First-principles data

[r²SCAN] Ca₄Cd₃ZnHf₈O₂₄ [No. 6]: computed energy band gap = 4.0 eV
[r²SCAN] TaGa [No. 63]: atomic volume = 16 A^3/atom
[r²SCAN] Ni₂₀GaGe₂B₆N [No. 107], ISPIN = 1: atomic volume = 10 A^3/atom
[r²SCAN] ScRu₄P₂ [No. 136]: crystal density = 8.44 g/cc, E_coh per atom = 5.83 eV atom⁻¹, density of states at the Fermi level = 0.662 per eV per atom
[r²SCAN] Li₅CoN₃ [No. 12]: enthalpy of formation = -0.4 eV atom⁻¹
[r²SCAN] BaHfSi₃O₉ [No. 188]: computed energy band gap = 5.3 eV
[r²SCAN] MnTiN2 [P4/mmm]: atomic volume = 9 A^3/atom
[r²SCAN] Li2La8Si6O24(O2) [P3]: atomic volume = 14 A^3/atom